Simulation summary

SiHMe3 adsorbed on β-Si3N4(0001) with 6.0 OH and 6.0 NH per nm², 0.67 intact molecules per nm² by ωB97M-V//r2SCAN+rVV10 (remark: not checked against measurements; the surface is metastable, as it has a lower form) => E_slab+ads − E_slab − E_ads,free -0.64 eV
adsorbed O atom on the bare (111) surface of copper, coverage of 1.14 nm⁻² by rev-vdW-DF2 (remark: the same calculation in r2SCAN+rVV10 missed its lab check) => E_slab+ads − E_slab − E_ads,free -4.83 eV, E_ad referenced to 0.5 O2 -1.75 eV
SiF2 adsorbed on α-cristobalite SiO2(101) with 2.4 –OSi(CH3)3 and 2.4 –OH per nm², 0.61 intact molecules per nm² by HSE06-D3//r2SCAN+rVV10 (remark: not checked against measurements; distant slab atoms move, so it may depend on the cell's size; one of several forms of this termination; at best metastable, as a reacted form is lower in r2SCAN+rVV10) => E_slab+ads − E_slab − E_ads,free -0.72 eV
CHCCCH/Mo(110) by rev-vdW-DF2 (remark: this method missed its lab check) => chemisorption or physisorption energy (negative if bound) -5.81 eV, reaction energy of formation from gaseous CH4 and gaseous H2 3.05 eV
TaCl5 on (1×1)-H/Ru(0001), H at fcc sites, 0.99 intact molecules per nm² by vdW-DF2 (remark: not checked against measurements) => E_slab+ads − E_slab − E_ads,free -0.44 eV
Pt(MeCp)Me3 adsorbed on Si(100)-(2×1), with one F on each dimer atom, 0.85 intact molecules per nm² by r2SCAN+rVV10 in VASP (remark: not checked against measurements) => E_slab+ads − E_slab − E_ads,free -0.55 eV
tBuOH adsorbed on fluorinated monoclinic HfO2(-111), with 18.3 F per nm², 0.76 intact molecules per nm² by r2SCAN+rVV10 (remark: not checked against measurements; the surface is metastable, as it has a lower form; a bond of the surface opens) => E_slab+ads − E_slab − E_ads,free -1.43 eV
Mo(C6H6)2 adsorbed on bare α-MoO3(010), coverage 0.77 per nm², intact by rev-vdW-DF2//r2SCAN+rVV10 (remark: not checked against measurements; its spin isn't that in which it was relaxed; the gap nearly closes, so it's sensitive to the cell and method; at best metastable, as a reacted form is lower in r2SCAN+rVV10) => E_slab+ads − E_slab − E_ads,free -1.96 eV
adsorbed H2S on bare Pd(111), 0.95 intact molecules per nm² by RPA@PBEsol//r2SCAN+rVV10 (remark: this method missed its lab check) => E_slab+ads − E_slab − E_ads,free -0.80 eV
BuNH2 adsorbed on hydroxylated monoclinic ZrO2(-111), with 4.5 bridging OH per nm², 0.75 intact molecules per nm² by HSE06-D3//r2SCAN+rVV10 (remark: not checked against measurements; a bond of the surface opens) => E_slab+ads − E_slab − E_ads,free -1.72 eV
SiH2(NEt2)2 adsorbed on fluorinated α-Al2O3(0001), with 15.3 bridging F per nm², 0.73 intact molecules per nm² by ωB97M-V//r2SCAN+rVV10 (remark: not checked against measurements) => E_slab+ads − E_slab − E_ads,free -0.61 eV
CH3F adsorbed on Ru/Si-terminated CsCl-type RuSi(110) by r2SCAN+rVV10//rev-vdW-DF2 (remark: the same calculation in rev-vdW-DF2 missed its lab check) => chemisorption or physisorption energy (negative if bound) -0.31 eV, formation energy relative to CH4(g), HF(g) and H2(g) 0.89 eV
Sn(NMe2)4 adsorbed on 4H-SiC(0001), with one OH on each top Si atom, 1.02 intact molecules per nm² by RPBE-D3//r2SCAN+rVV10 (remark: not checked against measurements; an idealized termination) => E_slab+ads − E_slab − E_ads,free -0.76 eV
O2 adsorbed on diamond(100)-(2×1), with one H on each dimer atom, coverage 0.99 per nm², intact by ωB97M-V//r2SCAN+rVV10 (remark: not checked against measurements) => E_slab+ads − E_slab − E_ads,free -0.11 eV
AlH3(N(CH3)3) adsorbed on Al/Ni-terminated NiAl(110) precovered with 4.3 CO per nm², A = 0.94 nm² by r2SCAN+rVV10//rev-vdW-DF2 (remark: the same calculation in rev-vdW-DF2 missed its lab check on clean surfaces) => chemisorption or physisorption energy (negative if bound) -2.45 eV, change in E_ads with respect to the pristine surface (positive = less strongly bound) -0.10 eV
SiMeCl3 adsorbed on Ir(111), with a quarter layer of O in fcc hollows (2×2), 0.98 intact molecules per nm² by vdW-DF2 (remark: not checked against measurements; at best metastable, as a reacted form is lower in r2SCAN+rVV10) => E_slab+ads − E_slab − E_ads,free -0.50 eV
W(NtBu)2(NMe2)2 adsorbed on bare cubic TaN(100), distorted, 0.65 intact molecules per nm² by rev-vdW-DF2 (remark: the same calculation in r2SCAN+rVV10 missed its lab check; the thin slab distorts; the surface is metastable, as it has a lower form; at best metastable, as a reacted form is lower in r2SCAN+rVV10; a bond of the surface opens) => E_slab+ads − E_slab − E_ads,free -3.91 eV
Si-terminated Mo3Si(110) slab with adsorbed cyclo[CH(SiH3)CHCHCHCH] by optB88-vdW//rev-vdW-DF2 (remark: the same calculation in rev-vdW-DF2 missed its lab check) => chemisorption or physisorption energy (negative if bound) -1.85 eV, formation energy relative to SiH4(g), CH4(g) and H2(g) 4.11 eV
CoCp2 adsorbed on bare AlN(10-10), coverage 1.08 per nm², intact by HSE06-D3//r2SCAN+rVV10 (remark: not checked against measurements; partly dissociated, with a bond stretched by over 18%; a dense layer's value rather than a lone molecule's; at best metastable, as a reacted form is lower in r2SCAN+rVV10) => E_slab+ads − E_slab − E_ads,free -2.27 eV
CH3Br adsorbed on Mo/N-terminated β-Mo2N(001) by rev-vdW-DF2 (remark: this method missed its lab check) => chemisorption or physisorption energy (negative if bound) -0.86 eV, formation energy relative to CH4(g), HBr(g) and H2(g) -0.10 eV
Al(CH3)2Cl on the mixed aluminum/rhodium-terminated RhAl (110) surface by r2SCAN+rVV10//rev-vdW-DF2 (remark: the same calculation in rev-vdW-DF2 missed its lab check) => chemisorption or physisorption energy (negative if bound) -1.86 eV, formation energy relative to Al(s), CH4(g), HCl(g) and H2(g) -1.64 eV
SiCl3I/NbSi2(10-12) (Si-terminated) by r2SCAN+rVV10//rev-vdW-DF2 (remark: the same calculation in rev-vdW-DF2 missed its lab check) => chemisorption or physisorption energy (negative if bound) -0.56 eV, E_f (vs. HCl(g), SiH4(g), HI(g), H2(g)) -3.70 eV
BuPO3H2 adsorbed on bare W(110), 0.67 intact molecules per nm² by rev-vdW-DF2 (remark: the same calculation in r2SCAN+rVV10 missed its lab check; at best metastable, as a reacted form is lower in r2SCAN+rVV10) => E_slab+ads − E_slab − E_ads,free -1.70 eV
H2S/fluorinated w-ZnO(10-10) (11.9 F nm⁻²), 0.75 intact molecules per nm² by ωB97M-V//r2SCAN+rVV10 (remark: not checked against measurements; the surface is metastable, as it has a lower form; a bond of the surface opens) => E_slab+ads − E_slab − E_ads,free -0.77 eV
RhH(CO)4/Rh(111) by rev-vdW-DF2 (remark: this method missed its lab check; a bond is so stretched that an adsorbate may be little more than its pieces; some starts fell apart, so it may be short-lived) => chemisorption or physisorption energy (negative if bound) -3.74 eV, formation energy relative to Rh(s), CH4(g), H2O(g) and H2(g) 4.98 eV
CF2 adsorbed on GaN(0001), with NH2 on three in four of the top Ga atoms and NH3 on the rest, coverage 0.95 per nm², intact by HSE06-D3//r2SCAN+rVV10 (remark: not checked against measurements; the slab has an unscreened polarization field; at best metastable, as a reacted form is lower in r2SCAN+rVV10) => E_slab+ads − E_slab − E_ads,free -0.70 eV
SiH4 adsorbed on hydroxylated MgO(111), with 13.1 bridging OH per nm², coverage 1.09 per nm², intact by rev-vdW-DF2//r2SCAN+rVV10 (remark: not checked against measurements) => E_slab+ads − E_slab − E_ads,free -0.17 eV
ScBr3 adsorbed on Sc/Si-terminated ScSi(010) (axes c < a < b) by optB88-vdW//rev-vdW-DF2 (remark: the same calculation in rev-vdW-DF2 missed its lab check; the program warned about an electronic state) => chemisorption or physisorption energy (negative if bound) -4.17 eV, formation energy (reference species: Sc(s), HBr(g), H2(g)) -8.75 eV
H2S adsorbed on zinc-blende ZnS(110), with one H2S for each top Zn, a third of them split into SH and H, 0.82 intact molecules per nm² by HSE06-D3//r2SCAN+rVV10 (remark: not checked against measurements) => E_slab+ads − E_slab − E_ads,free -0.35 eV
adsorbed HF on an isolated S-deficient MoS2 monolayer, one out of every 16 upper-face S atoms being absent, 0.72 intact molecules per nm² by r2SCAN+rVV10 (remark: not checked against measurements) => E_slab+ads − E_slab − E_ads,free -0.23 eV
SiCl4 on clean anatase TiO2(001), 0.78 intact molecules per nm² by RPBE-D3//r2SCAN+rVV10 (remark: not checked against measurements; the real surface's reconstruction is left out; at best metastable, as a reacted form is lower in r2SCAN+rVV10) => E_slab+ads − E_slab − E_ads,free -1.34 eV
SiHI3/TiSi(210) adsorption system (Si-terminated surface, crystal axes chosen so that b < c < a) by rev-vdW-DF2 (remark: this method missed its lab check; an adsorbate has partly split; some starts fell apart, so it may be short-lived) => chemisorption or physisorption energy (negative if bound) -2.28 eV, formation energy relative to HI(g), SiH4(g) and H2(g) -4.30 eV